Simulation summary

With r2SCAN meta-GGA, we obtain for an H atom (neighbours Ga at 1.64 Å (which has 4 O), In at 2.07 Å (5 O); nearest O at 2.49 and 2.49 Å) at an O vacancy holding one H (charge 0; as H on metal; the missing O was bonded to 2 In, 1 Ga and 1 Zn; nearest metals Ga at 2.1 Å, In at 2.2 Å, Zn at 2.3 Å, In at 2.3 Å and Zn at 3.3 Å) in amorphous InGaZnO4 (remark: a learned potential made the glass; the structure isn't a minimum in HSE06; it may ionize in a larger cell; this form is never the stable one in HSE06) a net s spin on the atom (in its PAW sphere) of 0.009 electrons.
Calculations on substitutional cobalt in Si (silicon) (charge -1, spin 1, about Cs symmetry, nucleus: Si with 1 Co at 2.31 Å and 3 Si at 2.33 to 2.38 Å, 2.31 Å from the atom with the most spin, mean of 2 alike) with HSE06 hybrid DFT (remark: the isotropic part lacks core polarization) yield a principal ²⁹Si hyperfine value (smallest in size) of 12.2 MHz, a principal ²⁹Si hyperfine value (middle in size) of 13.3 MHz and a principal ²⁹Si hyperfine value (largest in size) of 18.8 MHz.
Calculations on lanthanum- and aluminum-doped Pca2_1 ZrO2 with the two dopants on 6.25% and 6.25% of the cation sites respectively and 3.12% of the O sites vacant for charge compensation (stress-free, Zr28La2Al2O62 SQS supercell, one configuration) with r2SCAN+rVV10 (remark: the polar phase is strongly distorted) yield a mean Bader charge of La of 2.14 e, a mean Bader charge of Zr of 2.68 e, a mean Bader charge of Al of 2.58 e and a mean Bader charge of O of -1.36 e.
With rev-vdW-DF2, we obtain for SiBr2(CH3)2 adsorbed on Mo(110) a zero-point energy change on adsorption of -0.01 eV, a net Bader charge on the adsorbate of -0.07 e, a work function change on adsorption (one adsorbate per 1.12 nm²) of -1.41 eV and a highest harmonic wavenumber of the adsorbate of 3039 cm-1.
Calculations on gaseous SiHFBr2 (name: dibromofluorosilane) with PBE0-D3(BJ)//ωB97X-D3(BJ) (remark: not checked against measurements) yield an adiabatic electron affinity of 0.81 eV and an anion vertical detachment energy of 2.74 eV.
With r2SCAN meta-GGA, we obtain for an extra Rh atom in amorphous Ti38B25N37 (relaxed from the largest voids, mean over sites) (remark: this method missed its lab check; a learned potential made the glass; some hops end in hardly any well; single hops understate the barrier to diffusion) a barrier of the easiest single hop of 1.07 eV and a solution energy at the easiest hop's saddle (against bulk Rh) of 1.20 eV.
With transition-state theory on ωB97M-V//r2SCAN+rVV10, we obtain for HfCl4 adsorbed on a full inhibitor layer of hexafluoroacetylacetone (enol) (bound by Hhfac + NH2* → C5HO2F6* + NH3; 1.7 per nm²), less one molecule per cell, on amorphous Si3N4 with 4.3 NH2 and 4.3 NH per nm² (1.16 nm² cell, gas at 10 Pa) (remark: not checked against measurements; one patch of a glass that a learned potential made; the slab has a lower form; with estimated vibrations) a log10 of the equilibrium fractional coverage by the intact molecule, ignoring reactions (250 °C) of 0.0.
Calculations on the dissociation of adsorbed MoONCl3 into adsorbed MoONCl2 and Cl on Mo/N-terminated β-Mo2N(001) with rev-vdW-DF2 (remark: this method puts whole depositions too far uphill) yield a reaction energy (each species adsorbed separately) of -1.40 eV.
Calculations on gaseous Be(OH) (name: hydroxoberyllium) with binary-encounter-Bethe (BEB) theory on Hartree-Fock orbitals with an ωB97M-V threshold (remark: not checked against measurements) yield a peak total electron-impact ionization cross section of 3.82 Å² and an electron energy at the peak of the ionization cross section of 70 eV.
Calculations on Ni(C2H5)Cl* → NiCl* + C2H5* on Al/Ni-terminated NiAl(110) with harmonic transition-state theory on r2SCAN+rVV10//rev-vdW-DF2 (remark: the same calculation in rev-vdW-DF2 missed its lab check on barriers) yield a log10 of the forward rate constant in s⁻¹ (200 °C) of 4.0, a log10 of the forward rate constant in s⁻¹ (300 °C) of 5.4, a log10 of the forward rate constant in s⁻¹ (400 °C) of 6.4 and a log10 of the backward rate constant in s⁻¹ (300 °C, per site at unit coverages) of 11.1.
With r2SCAN-D4//ωB97X-D3(BJ), we obtain for the gas-phase reaction WF6 + cyclo[OSiH2OSiH2OSiH2OSiH2] → W(OSiH2OSiH2OSiH2OSiH2F)F5 (second reactant: a molecular model of a siloxane ring of four Si; surface modeled: silica) (remark: not checked against measurements) a reaction enthalpy at 298 K of -54.0 kJ/mol.
With HSE06 hybrid DFT, we obtain for interstitial titanium in polar orthorhombic hafnium oxide (Pca21, orthorhombic) (remark: a lower state may be missing; less sure for a partly filled d or f shell; the host's gap may be too narrow; this method missed its lab check) a transition level above valence band (+1/0) of 4.65 eV, a transition level below conduction band (+1/0) of 1.42 eV, a transition level above valence band (0/-2) of 5.55 eV and a transition level below conduction band (0/-2) of 0.53 eV.